bare Si(100), with buckled dimers (p(2×2)) versus amorphous Si3N4 with 4.3 NH2 and 4.3 NH per nm², initial uptake of SiHCl3 with no inhibitor, precursor at 10 Pa by transition-state theory on rev-vdW-DF2//r2SCAN+rVV10 (no better than guessing on published processes) (remark: this method missed its lab check on sticking probabilities; first steps on ideal surfaces, not a film's selectivity; one patch of a glass that a learned potential made; the slab has a lower form; this approach missed its lab check on selectivity) => log10 of the uptake rate on bare Si over that on Si3N4 (400 °C) -0.1, log10 of the uptake rate on bare Si over that on Si3N4 (500 °C) 0.1, log10 of the uptake rate on bare Si over that on Si3N4 (600 °C) -0.4